Computed values

r2SCAN gives LiCa3MgB3N6 (space group R-3m) (remark: doubtful: the cell and its end members may not have kept one structure) an energy of mixing from LiCa4B3N6 and LiMg4B3N6 in the Im-3m structure of -5.271 meV/atom.